Simulation summary

compound	space group	system	theory	remark	result
RbMgAlH₆	P3m1, No. 156	-	r2SCANh	-	volume 17.5 Å³ per atom
La₃IrO₆	P2₁/c, No. 14	-	DFT-HSE06	-	net moment 0.00 μB per atom
Rh7Pt3Sn2	P-3m1	(0001) surface	DFT-r2SCAN	-	surface energy 0.94 J/m²
LiAgCd₂Ga₂S₆	Pc, No. 7	-	DFT-HSE06	-	calculated band gap 2.72 eV
TcSi₂CN₃	Pnma, No. 62	-	DFT-r2SCAN	-	energy of formation -0.68 eV per atom
KCu₃S₂	P3̄m1, No. 164	-	DFT-r2SCAN	-	energy of formation -0.60 eV per atom
BaSnO2	P21/c	-	DFT-r2SCAN	-	volume 19.8 Å³ per atom
Bi2In13Se21	R-3	-	r2SCAN+rVV10	-	bulk modulus 30 GPa
CuMnCrO4	Imma	-	r2SCAN+U	-	volume 10.3 Å³ per atom
CaIr2Si2	Pnma	(101) surface	DFT-r2SCAN	-	surface energy 1.42 J/m²
Ta₁₄Te₇Se₁₉	R3, No. 146	-	r2SCAN+rVV10	-	shear modulus 41 GPa; Young's modulus 101 GPa
Ac2MgHfTe6	P21/c	(112) surface	r2SCAN+rVV10	-	surface energy 0.61 J/m²
BaCu₂O₄	I4₁/a, No. 88	-	DFT-HSE06	-	calculated least direct gap 2.28 eV; calculated band gap with spin-orbit coupling 2.25 eV; density 5.90 g/cm³; energy above competing phases 91 meV/atom
Be₂GeSiAs₄	I4̄, No. 82	-	DFT-r2SCAN	-	volume 19.4 Å³ per atom
RbDySe2	R-3m	(10-14) surface	r2SCAN+rVV10	4f levels left out	ionization potential 4.74 eV
Er2Sn2O7	Fd-3m	-	DD-r2SCANH	4f levels left out	calculated band gap 5.67 eV
CaFe₃O(PO₄)₃(1 0 1) surface	P2₁/m, No. 11	-	r2SCAN+U	-	surface energy 0.85 J/m²
InBrCl₂	C2/m, No. 12	-	r2SCAN+rVV10	-	calculated band gap 3.57 eV
Sb4TeSe5	C2/m	-	evGW0 from r2SCAN	-	least direct gap by evGW0 0.39 eV
HfTa₂N₄	Cmcm, No. 63	-	DFT-r2SCAN	-	energy of formation -1.44 eV per atom
K₂Sc₆Te₉	P3̄m1, No. 164	-	r2SCAN+rVV10	-	energy of formation -1.45 eV per atom
C₆H₁₂P₆O₂N₈Cl₆	P1̄, No. 2	-	DFT-HSE06	-	calculated band gap 5.52 eV
Pb₁₂Ti₁₀NbTcO₃₆	Fmm2, No. 42	-	DFT-r2SCAN	-	bulk modulus 79 GPa
Ba₃ZnO₄(1 1 0) surface	P4/mmm, No. 123	-	DFT-r2SCAN	-	surface energy 0.55 J/m²